Calculated properties

NiS2 (Pbca), no spin | r²SCAN+rVV10 | formation energy: -0.36 eV/atom; vs experiment: NiS2 (Pa-3): formation enthalpy -130 kJ/mol, or -0.46 eV/atom
tetragonal AlCuSe4Si (I-4) | r²SCAN+rVV10 | formation energy: -0.64 eV/atom
hexagonal KNb2S4 (P-6m2) | DFT-r2SCAN | formation energy: -1.45 eV/atom
cubic BiRhTe (P213) | DFT-r2SCAN | formation energy: -0.42 eV/atom